Calculated properties

Q: What does DFT (r2SCAN) give for Na-doped Σ5 (310)[001] symmetric tilt grain boundary of bcc Mo (Mo substitutional site, 2.1 Å off the boundary plane, 1 solute/0.78 nm²) (remark: this method missed its lab check)?
A: The impurity segregation energy with respect to the substitutional position in bulk Mo (negative = attractive) is -0.30 eV.

Task: estimate the ωB97M(2) with measured sublimation enthalpies and rev-vdW-DF2's formation energy of the solid result for the reaction Ni(iPr-amd)2(g) + 2 SiH3N(CH3)2(g) → NiSi2(s) + 7 C2H4(g) + 6 HCN(g) + 9 H2(g) (iPr-amd: N,N'-diisopropylacetamidinate) (remark: the same calculation in ωB97M-V missed its lab check).
Answer: ΔrH(298 K) 13.34 eV

Q: What does DFT (r2SCAN) give for an O atom (bonded to 1 In, 2 Ga and 1 Zn; to 1 In and 2 Ga without the defect; 3.34 Å from the defect) at an O vacancy (charge +2; the missing O was bonded to 1 In, 1 Ga and 1 Zn; nearest metals Ga at 2.1 Å, Zn at 2.1 Å, In at 2.2 Å, Ga at 3.1 Å and Ga at 3.3 Å) in amorphous In-Ga-Zn oxide (In:Ga:Zn = 3:2:1) (remark: not checked against measurements; a learned potential made the glass; without the cell's charged background, about 0.2 eV higher per unit of positive charge; with the core hole its sign may differ)?
A: The initial-state ΔBE(O 1s) vs. the O mean in the defect-free film is 1.07 eV and the ΔEB(O 1s, initial state) with respect to the same site in the defect-free cell is 0.56 eV.

Task: estimate the r²SCAN+rVV10 result for the band of the C-C stretch of CH3 bonded to C (mixed with the N-C stretch of CH3 bonded to N; N-C stretch of CH2 bonded to C and N; the 2nd highest in wavenumber of 3 such; one mode per cell) at the reacting site after the step O-H* + Hf(NEtMe)4 → O-Hf(NEtMe)3* + HNEtMe on Ge(100)-(2×1) with 0.5 ML OH and 0.5 ML H (one of each on every dimer, OH all on one side of the row) (slab model with a cell area of 1.3 nm²) (remark: the product may have lower forms).
Answer: ω_harm 1002 1/cm

Q: What does ωB97X-D3(BJ) give for the reactant complex of the gas-phase ligand exchange Pt(CH3)2(cod) + Al(CH3)2Cl → Pt(CH3)(cod)Cl + Al(CH3)3 (singlet; cod: 1,5-cyclooctadiene)?
A: The scissile Pt–C bond distance is 2.05 Å, the Mayer bond order (MBO) of the Pt–C bond cleaved during the reaction is 0.98, the scissile Al–Cl bond distance is 2.18 Å, the Mayer bond order (MBO) of the Al–Cl bond cleaved during the reaction is 0.93, the Pt–Cl distance (bond formed in the reaction) is 3.66 Å and the Pt–Cl Mayer BO (bond made in the reaction) is 0.03.

Q: What does hybrid DFT (HSE06) give for a Mg–vacancy defect pair (Mg_Al–Vac_Al) in wurtzite aluminum nitride (net spin moment: 2 μB for charge 0, 3 μB for charge -1) (remark: the spin is unsure; may be a broken-symmetry spin state; such values missed their lab check)?
A: The PL FWHM (0 K, electron capture, initial charge 0) is 0.44 eV and the emission linewidth at 0 K for hole capture by the -1 charge state is 0.45 eV.

Q: What does DFT-PBEsol give for the band of the symmetric N-H stretch of NH2 bonded to Hf (2 modes per cell) at the reacting site after the step N-Hf(NH2)(NMe2)2* + NH3 → N-Hf(NH2)2(NMe2)* + HNMe2 (earlier: Hf(NMe2)4 binds at N-H and loses NMe2 as HNMe2, then NH3 replaces the grafted group's NMe2 with NH2, releasing HNMe2) on β-phase Si3N4 (0001) surface with areal densities of 6.0 NH2/nm² and 6.0 NH/nm² (slab model with a cell area of 1.5 nm²) (remark: not checked against measurements; another conformer than in r2SCAN+rVV10; the product may have lower forms; rough, from few k-points)?
A: The sum of the two in-plane components of the infrared intensity per cell is 3.7 km/mol.

Task: estimate the hybrid DFT (HSE06) result for Si-site Mn (Mn_Si) in Si2N2O (disilicon dinitride oxide) (space group Cmc2_1) (charge -2, spin 5/2, about C1 symmetry, nucleus: Si with 3 N at 1.64 to 1.75 Å and 1 O at 1.65 Å, 3.01 Å from the atom with the most spin, mean of 2 alike) (remark: the isotropic part lacks core polarization).
Answer: ²⁹Si A-tensor principal component of least magnitude -2.21 MHz, intermediate-magnitude principal value of the ²⁹Si hyperfine tensor -2.53 MHz and largest-magnitude principal value of the ²⁹Si hyperfine tensor -3.87 MHz